Computed values

β-gallia (space group C2/m), (Ge_Ga–Be_Ga) defect complex, charge state 0, at the Ga site coordinated by 4 O at 1.84–1.87 Å
functional: r2SCAN
remark: such values missed their lab check, which had only other elements
initial-state Ga 2p binding-energy shift from the perfect crystal (one atom 2.9 Å from the defect's centre): 0.05 eV
initial-state Ga 2p binding-energy shift from the perfect crystal (one atom 3.5 Å from the defect's centre): -0.12 eV
initial-state Ga 2p binding-energy shift from the perfect crystal (mean over 2 atoms 4.1 Å from the defect's centre): -0.09 eV
initial-state Ga 2p binding-energy shift from the perfect crystal (one atom 4.4 Å from the defect's centre): -0.17 eV
initial-state Ga 2p binding-energy shift from the perfect crystal (one atom 4.6 Å from the defect's centre): 0.26 eV